Computed values

Q: What does DFT-r2SCAN give for ZrCoIn (space group Pmma, no. 51)?
A: The 4d-projected electron count per Zr site in the occupied bands is 3.1, the DOS-weighted average of E − E_F over occupied Zr 4d states is -2.03 eV, the 3d-projected electron count per Co site in the occupied bands is 7.8, the DOS-weighted average of E − E_F over occupied Co 3d states is -1.83 eV, the 5s-projected electron count per In site in the occupied bands is 1.1 and the DOS-weighted average of E − E_F over occupied In 5s states is -6.11 eV.